At the non-spin-polarized r2SCAN+rVV10//rev-vdW-DF2 in VASP level, the surface reaction C2H5* + O* ⟶ C2H4* + OH* on the W(110) slab (remark: the same calculation in rev-vdW-DF2 missed its lab check; these minima needn't be the lowest) shows a ΔE‡_fwd relative to the local minimum adjoining the TS on the reactant side of 1.393 eV and an ETS − E(local minimum just after the TS) of 0.491 eV. According to non-spin-polarized r2SCAN+rVV10//rev-vdW-DF2, the reaction Mo(N(CH3)2)2* → Mo(CH3NCH2)(N(CH3)2)* + H* on hexagonal MoSi2(10-11) (remark: the same calculation in rev-vdW-DF2 missed its lab check; these minima needn't be the lowest) has a ΔE‡_fwd relative to the local minimum adjoining the TS on the reactant side of 0.488 eV and an ETS − E(local minimum just after the TS) of 0.402 eV. According to non-spin-polarized r2SCAN+rVV10//rev-vdW-DF2 in VASP, the reaction HCO* → CH* + O* on IrAl(110) (remark: the same calculation in rev-vdW-DF2 missed its lab check; these minima needn't be the lowest) has a ΔE‡_fwd relative to the local minimum adjoining the TS on the reactant side of 1.102 eV and an ETS − E(local minimum just after the TS) of 0.968 eV. At the non-spin-polarized r2SCAN+rVV10//rev-vdW-DF2 level, the reaction Mo(OH)Cl3* → MoOCl3* + H* on Mo(110) (remark: the same calculation in rev-vdW-DF2 missed its lab check; these minima needn't be the lowest) shows a ΔE‡_fwd relative to the local minimum adjoining the TS on the reactant side of 0.345 eV and an ETS − E(local minimum just after the TS) of 1.822 eV. According to non-spin-polarized r2SCAN+rVV10//rev-vdW-DF2, the reaction AlH2(N(CH3)3)* → AlH2* + N(CH3)3* on Ru(0001) (remark: the same calculation in rev-vdW-DF2 missed its lab check; these minima needn't be the lowest) has a ΔE‡_fwd relative to the local minimum adjoining the TS on the reactant side of 1.551 eV and an ETS − E(local minimum just after the TS) of 0.592 eV. At the non-spin-polarized r2SCAN+rVV10//rev-vdW-DF2 level, CH3CH(ads) → CH3C(ads) + H(ads) on Al3Ta(110) (remark: the same calculation in rev-vdW-DF2 missed its lab check; these minima needn't be the lowest) shows a ΔE‡_fwd relative to the local minimum adjoining the TS on the reactant side of 0.573 eV and an ETS − E(local minimum just after the TS) of 0.198 eV. According to non-spin-polarized r2SCAN+rVV10//rev-vdW-DF2, *NH3 → *NH2 + *H over Ir(211) (remark: the same calculation in rev-vdW-DF2 missed its lab check; these minima needn't be the lowest) has a ΔE‡_fwd relative to the local minimum adjoining the TS on the reactant side of 0.900 eV and an ETS − E(local minimum just after the TS) of 1.569 eV. According to non-spin-polarized r2SCAN+rVV10//rev-vdW-DF2, the reaction Mo(C6H6)* → Mo(cyclo[CCHCHCHCHCH])* + H* on β-Mo2N(001) (remark: the same calculation in rev-vdW-DF2 missed its lab check; these minima needn't be the lowest) has a ΔE‡_fwd relative to the local minimum adjoining the TS on the reactant side of 0.787 eV and an ETS − E(local minimum just after the TS) of 0.721 eV. At the non-spin-polarized r2SCAN+rVV10//rev-vdW-DF2 in VASP level, the reaction PF* → F* + P* on CoAl(110) (remark: the same calculation in rev-vdW-DF2 missed its lab check; these minima needn't be the lowest) shows a ΔE‡_fwd relative to the local minimum adjoining the TS on the reactant side of 0.331 eV and an ETS − E(local minimum just after the TS) of 0.774 eV. According to non-spin-polarized r2SCAN+rVV10//rev-vdW-DF2 in VASP, the reaction CH2OH* → CH2* + OH* on ε-TaN(10-11) (remark: the same calculation in rev-vdW-DF2 missed its lab check; these minima needn't be the lowest) has a ΔE‡_fwd relative to the local minimum adjoining the TS on the reactant side of 0.461 eV and an ETS − E(local minimum just after the TS) of 1.306 eV. According to non-spin-polarized r2SCAN+rVV10//rev-vdW-DF2, the reaction TiBr2* + H* → TiBr* + HBr* on C49-TiSi2(021) (remark: the same calculation in rev-vdW-DF2 missed its lab check; these minima needn't be the lowest) has a ΔE‡_fwd relative to the local minimum adjoining the TS on the reactant side of 1.196 eV and an ETS − E(local minimum just after the TS) of 0.057 eV. At the non-spin-polarized r2SCAN+rVV10//rev-vdW-DF2 in VASP level, the surface reaction CHNH(ads) → CH(ads) + NH(ads) on NiAl(110) (remark: the same calculation in rev-vdW-DF2 missed its lab check; these minima needn't be the lowest) shows a ΔE‡_fwd relative to the local minimum adjoining the TS on the reactant side of 0.911 eV and an ETS − E(local minimum just after the TS) of 0.779 eV.